When Co2Al9 (space group P21/c) is calculated with GGA-PBE, the Co-site bond length averaged over the 9 nearest neighbours is 2.466 Å.